First-principles data

Formula & Symmetry & System & Method & Result \\
\hline
BN & F-43m & Mg on B's site next to Si on B's site & PBE0 & binding energy E$_b$ (isolated defects minus complex) for (Mg$_{B}$–Si$_{B}$) (q = +1) from Mg$_{B}$ (q = 0) + Si$_{B}$ (q = +1) 0.32 eV; binding energy E$_b$ (isolated defects minus complex) for (Mg$_{B}$–Si$_{B}$) (q = 0) from Mg$_{B}$ (q = -1) + Si$_{B}$ (q = +1) 0.78 eV \\
HZO & Pc, monoclinic & hydrogen–magnesium defect pair (H$_{i}$–Mg$_{Hf}$), atomically ordered alloy & HSE06 hybrid DFT & binding energy E$_b$ (isolated defects minus complex) for E$_F$ = E$_v$ + E$_g$/2 0.79 eV; binding energy E$_b$ (isolated defects minus complex) for n-type limit, E$_F$ = E$_c$ -0.05 eV \\
zinc-blende GaAs & F-43m & N on As's site next to Si on Ga's site & r2SCAN meta-GGA & binding energy E$_b$ (isolated defects minus complex) for (N$_{As}$–Si$_{Ga}$) (q = +1) from N$_{As}$ (q = 0) + Si$_{Ga}$ (q = +1) -0.08 eV \\
hexagonal lanthana & - & hydrogen–hydrogen defect pair (H$_{i}$–H$_{i}$) & r2SCAN meta-GGA & binding energy E$_b$ (isolated defects minus complex) for (H$_{i}$–H$_{i}$) (q = +2) from H$_{i}$ (q = +1) + H$_{i}$ (q = +1) 0.12 eV; binding energy E$_b$ (isolated defects minus complex) for (H$_{i}$–H$_{i}$) (q = 0) from H$_{i}$ (q = -1) + H$_{i}$ (q = +1) 0.70 eV; binding energy E$_b$ (isolated defects minus complex) for (H$_{i}$–H$_{i}$) (q = -2) from H$_{i}$ (q = -1) + H$_{i}$ (q = -1) -0.10 eV \\